Calculated properties

compound, space group, functional, remark, result
Cu with Ag in solid solution, -, r2SCAN, -, slope of the stacking-fault energy -0.428 mJ/m² per at.%; stacking-fault energy of the pure metal 51.1 mJ/m²; volume added per dissolved atom 6.21 Å³
Na₂Se(110) with a cubic TaN(100) overlayer, -, r2SCAN+rVV10, -, shortest distance across 2.54 Å; interface dipole 0.475 eV
Ag₂BaSnS₄(100) on CaCN₂(01-12), -, r2SCAN+rVV10 with HSE06 band edges, -, valence offset (film less substrate) 1.21 eV; conduction offset (film less substrate) -2.33 eV
MgAl₂O₄(100) on t-HfO₂(001), -, r2SCAN+rVV10 with HSE06 band edges, -, valence offset (film less substrate) -1.01 eV; conduction offset (film less substrate) -0.0423 eV
Si/Si0.875Ge0.125 on Si(001), -, HSE06 + spin-orbit coupling, -, electron barrier from the first layer into the second 0.0322 eV; hole barrier from the first layer into the second -0.132 eV; calculated first layer's gap 1.12 eV; calculated second layer's gap 1.02 eV
MgF₂(100) with a MgSb₂O₆(100) overlayer, -, r2SCAN+rVV10, -, work of separation 2.27 J/m²; shortest distance across 1.97 Å; interface dipole 0.439 eV
film of Pt(001) on NaF(001), -, r2SCAN+rVV10, this method failed a lab check: a work of adhesion's change between two substrates, work of separation 0.450 J/m²; work of adhesion (at most twice the metal's surface energy) 0.452 J/m²; contact angle 145 degrees
HfSnO₄, "Cmmm, No. 65", r2SCAN+rVV10, -, work of adhesion to Ag(111) by r2SCAN+rVV10 1.00 J/m²; energy of the interface with Ag(111) by r2SCAN+rVV10 1.55 J/m²; wetting ratio with Ag(111) by r2SCAN+rVV10 0.43
InAsP (P content 62.5%)/Zn₀.₁₂₅Cd₀.₆₈₇₅Mg₀.₁₈₇₅Se heterojunction grown on GaSb(110), -, HSE06 + spin-orbit coupling, this method failed a lab check: barrier for electrons, electron barrier from the first layer into the second 0.362 eV
Cu(100) with a VN(100) overlayer, -, r2SCAN+rVV10, -, work of separation 1.73 J/m²; shortest distance across 2.06 Å; contact potential -0.791 eV
Fm-3m CdO(100) on Pm-3m SrTiO3(100), -, r2SCAN+rVV10 with HSE06 band edges, -, valence offset (film less substrate) 0.00128 eV; conduction offset (film less substrate) -2.46 eV
film of NiAl(110) on Sr-terminated SrHfO₃(101), -, r2SCAN+rVV10 with HSE06 band edges, -, electron barrier 1.70 eV
Ba₂ZrO₄(001) on GaAs(110), -, r2SCAN+rVV10 with HSE06 band edges, -, valence offset (film less substrate) -1.92 eV; conduction offset (film less substrate) 1.39 eV
In₆S₇(001) on Bi₂Te₃(0001), -, r2SCAN+rVV10 with HSE06 band edges, -, valence offset (film less substrate) -0.0726 eV; conduction offset (film less substrate) 0.371 eV
Rh(111) on Li3PO4(110) (lithiophosphate structure), -, r2SCAN+rVV10, -, spacing 2.21 Å
Fm-3m Pt(100) on C2/m Ga4GeO8(20-1), -, r2SCAN+rVV10, this method failed a lab check: work of separation, work of separation 0.638 J/m²
LiBr(100) on CaTiO₃(010), -, r2SCAN+rVV10 with HSE06 band edges, -, valence offset (film less substrate) 0.896 eV; conduction offset (film less substrate) 3.10 eV
NiSi₂(111) with a Li(111) overlayer, -, r2SCAN+rVV10, -, work of separation 2.21 J/m²; shortest distance across 2.43 Å; contact potential -1.77 eV
MgBr2 on GaSe, -, r2SCAN+rVV10 with HSE06 band edges, this method failed a lab check: barrier for holes, hole barrier from the lower sheet into the upper 1.73 eV
GdGaO₃(001) with a Nb₅Te₄(110) overlayer, -, r2SCAN+rVV10, this method failed a lab check: work of separation, work of separation 0.859 J/m²
cubic ZrO₂(110) with an YbIn(110) overlayer, -, r2SCAN+rVV10, -, shortest distance across 2.26 Å; interface dipole 1.02 eV
ZnCdSe (Zn content 37.5%)/Zn₀.₃₇₅Cd₀.₁₈₇₅Mg₀.₄₃₇₅S₀.₆₈₇₅Se₀.₃₁₂₅ heterojunction grown on InP(001), -, HSE06 + spin-orbit coupling, -, electron barrier from the first layer into the second 0.656 eV; hole barrier from the first layer into the second 0.559 eV; calculated first layer's gap 1.62 eV; calculated second layer's gap 2.83 eV
BiOI(001) on SiB₃(010), -, r2SCAN+rVV10 with HSE06 band edges, -, valence offset (film less substrate) -1.25 eV; conduction offset (film less substrate) -1.43 eV
SrO(100) with a TiN(100) overlayer, -, r2SCAN+rVV10, -, shortest distance across 1.87 Å; interface dipole 1.55 eV